First-principles data

- adsorption structure of NbCl5 on bare, non-hydroxylated m-ZrO2(-111), coverage 0.75 × 10¹⁴ cm⁻², molecular state: r²SCAN+rVV10 shortest Cl_ads–Zr_surf bond distance 2.72 Å, shortest Nb_ads–O_surf bond distance 1.86 Å, largest change in Nb-Cl bond length on adsorption 0.220 Å